Simulation summary

According to HSE06, Na4Sr3P4 (space group Immm, no. 71) has a theoretical minimum direct energy gap of 1.04 eV and a theoretical electronic band gap Eg with SOC included of 0.83 eV.